Simulation summary

## tetragonal In₂GeSTe₂ (space group I4mm)
DFT (PBEsol) results
D(E) averaged from about 0.4 eV below to about 0.4 eV above EF: 0.401 states/eV per atom

## tetragonal HfPd₂Au (space group P4/mmm), neutral Pd antisite on the Hf site, 32 atoms per supercell
hybrid DFT (HSE06) results
D(E) averaged from about 0.4 eV below to about 0.4 eV above EF: 0.257 states/eV per atom

## C11b Cr₂Al (space group I4/mmm), Na incorporated on the Cr sublattice, 1-in-18 replacement
DFT (PBEsol) results
D(E) averaged from about 0.4 eV below to about 0.4 eV above EF: 0.769 states/eV per atom

## tetragonal YTi₂Rh₂ (space group I4/mmm), neutral vacancy on the Rh sublattice, 25 atoms per supercell
DFT (PBEsol) results
D(E) averaged from about 0.4 eV below to about 0.4 eV above EF: 1.065 states/eV per atom

## orthorhombic ordered Hf₁.₅Zr₀.₅Co (space group Pmc2₁), Au incorporated on the Co sublattice (next to 5 Hf and 2 Zr), 1-in-8 replacement
DFT (r2SCAN) results
D(E) averaged from about 0.4 eV below to about 0.4 eV above EF: 0.654 states/eV per atom

## tetragonal LaMnIn₅ (space group P4/mmm)
r²SCAN+rVV10 results
D(E) averaged from about 0.4 eV below to about 0.4 eV above EF: 0.498 states/eV per atom
spin polarisation in the vicinity of the Fermi level: -13.52 %
maximum spin magnetic moment on a single atom: 3.844 Bohr magnetons

## tetragonal ordered ZrAgSi₀.₇₅Ge₁.₂₅ (space group I4mm)
SOGGA results
D(E) averaged from about 0.4 eV below to about 0.4 eV above EF: 0.401 states/eV per atom

## monoclinic Ta₂PdSe₆ (space group C2/m), neutral Pd antisite on the Se site (site 3 of 3), 27 atoms per supercell
rVV10 results
D(E) averaged from about 0.4 eV below to about 0.4 eV above EF: 0.248 states/eV per atom

## orthorhombic Ca₂In₈Ga (space group Cmmm), Cd incorporated on the In sublattice (site 3 of 3), 1-in-24 replacement
DFT (r2SCAN) results
D(E) averaged from about 0.4 eV below to about 0.4 eV above EF: 0.434 states/eV per atom

## Ni7Si (space group Fm-3m), neutral C interstitial, 32-atom cell
DFT (r2SCAN) results
D(E) averaged from about 0.4 eV below to about 0.4 eV above EF: 0.905 states/eV per atom
spin polarisation in the vicinity of the Fermi level: -53.47 %
maximum spin magnetic moment on a single atom: 0.846 Bohr magnetons

## YOs3B2 (space group P6/mmm)
DFT (PBEsol) results
D(E) averaged from about 0.4 eV below to about 0.4 eV above EF: 0.590 states/eV per atom

## hexagonal NbV₂ (space group P6₃/mmc), Mn incorporated on the vanadium sublattice (6-fold site), 1-in-24 replacement
DFT (PBEsol) results
D(E) averaged from about 0.4 eV below to about 0.4 eV above EF: 0.953 states/eV per atom

## rhombohedral Sr₂Pt₆BSb (space group R-3m), Al incorporated on the B sublattice, 1-in-4 replacement
rev-vdW-DF2 results
D(E) averaged from about 0.4 eV below to about 0.4 eV above EF: 0.428 states/eV per atom

## trigonal ordered W₀.₅Mo₀.₅Ru₃ (space group P-3m1), neutral Mo antisite on the Ru site (next to 3 Mo, 8 Ru and 1 W), 48 atoms per supercell
DFT (r2SCAN) results
D(E) averaged from about 0.4 eV below to about 0.4 eV above EF: 0.944 states/eV per atom

## Sr3PtIn3Sn2 (space group P-62m)
hybrid DFT (HSE06) results
D(E) averaged from about 0.4 eV below to about 0.4 eV above EF: 0.352 states/eV per atom

## rhombohedral K₃Na₃Nb₈P₅O₃₅ (space group R32), F incorporated on the O sublattice (site 6 of 7), 1-in-35 replacement
DFT-LDA results
D(E) averaged from about 0.4 eV below to about 0.4 eV above EF: 0.170 states/eV per atom

## Mg3RhPd2Ga3 (space group P-62m), neutral Mg vacancy, 27-atom cell
DFT (r2SCAN) results
remark: doubtful: the cells may differ in a second way, such as a distortion that only some of them made, so their differences needn't come from the stated change
D(E) averaged from about 0.4 eV below to about 0.4 eV above EF: 0.346 states/eV per atom

## rhombohedral Mn₂Al₅ (space group R-3m), neutral vacancy on the Mn sublattice, 28 atoms per supercell
hybrid DFT (HSE06) results
D(E) averaged from about 0.4 eV below to about 0.4 eV above EF: 0.242 states/eV per atom

## CaLa2Cu2Al7 (space group C2/m), neutral Ca-on-La antisite, 36-atom cell
DFT (PBEsol) results
D(E) averaged from about 0.4 eV below to about 0.4 eV above EF: 0.428 states/eV per atom

## orthorhombic CrRu₂Pt₃ (space group Amm2)
DFT-LDA results
D(E) averaged from about 0.4 eV below to about 0.4 eV above EF: 1.102 states/eV per atom

## monoclinic Fe₆CoGe (space group C2/m)
HISS results
D(E) averaged from about 0.4 eV below to about 0.4 eV above EF: 0.175 states/eV per atom
spin polarisation in the vicinity of the Fermi level: 7.42 %
maximum spin magnetic moment on a single atom: 3.266 Bohr magnetons

## rhombohedral V₂NbTa₂C₅ (space group R-3m), N incorporated on the C sublattice (next to 3 Nb and 3 V), 1-in-20 replacement
HSEsol results
remark: doubtful: the cells may differ in a second way, such as a distortion that only some of them made, so their differences needn't come from the stated change
D(E) averaged from about 0.4 eV below to about 0.4 eV above EF: 0.256 states/eV per atom

## trigonal Sr₃Ag₂Zn₂P₄ (space group P-3m1), Si incorporated on the P sublattice (4-fold site), 1-in-16 replacement
vdW-DF2 results
D(E) averaged from about 0.4 eV below to about 0.4 eV above EF: 0.127 states/eV per atom

## orthorhombic Pd₅Cu₃ (space group Cmmm)
hybrid DFT (HSE06) results
D(E) averaged from about 0.4 eV below to about 0.4 eV above EF: 0.504 states/eV per atom

## orthorhombic Ba₂AgZn₃ (space group Fmmm)
r²SCAN+SOC results
D(E) averaged from about 0.4 eV below to about 0.4 eV above EF: 0.697 states/eV per atom

## rhombohedral B₁₃C₂
DFT (r2SCAN) results
D(E) averaged from about 0.4 eV below to about 0.4 eV above EF: 0.212 states/eV per atom

## tetragonal Sr₂Ni₄SnAs₃ (space group P-4m2), Ga incorporated on the Sn sublattice, 1-in-4 replacement
DFT (r2SCAN) results
D(E) averaged from about 0.4 eV below to about 0.4 eV above EF: 0.611 states/eV per atom

## bcc Nb
MS2 results
D(E) averaged from about 0.4 eV below to about 0.4 eV above EF: 1.438 states/eV per atom

## triclinic SnGe₁₃ (space group P1), Sb incorporated on the Ge sublattice (site 12 of 13), 1-in-26 replacement
hybrid DFT (HSE06) results
D(E) averaged from about 0.4 eV below to about 0.4 eV above EF: 0.181 states/eV per atom

## tetragonal ordered SrPd₂Ga₁.₅Al₀.₅ (space group P-4m2), neutral Pd antisite on the Ga site (4-fold site), 40 atoms per supercell
MS-B86bl results
D(E) averaged from about 0.4 eV below to about 0.4 eV above EF: 0.497 states/eV per atom

## hexagonal ordered Ba₀.₅Ca₀.₅GaSi (space group P6₃/mmc), neutral Ga antisite on the Si site, 36 atoms per supercell
hybrid DFT (HSE06) results
D(E) averaged from about 0.4 eV below to about 0.4 eV above EF: 0.321 states/eV per atom

## IrGe4 (space group C2/c), neutral Ir vacancy, 30-atom cell
optB86b-vdW results
remark: doubtful: the cells may differ in a second way, such as a distortion that only some of them made, so their differences needn't come from the stated change
D(E) averaged from about 0.4 eV below to about 0.4 eV above EF: 0.312 states/eV per atom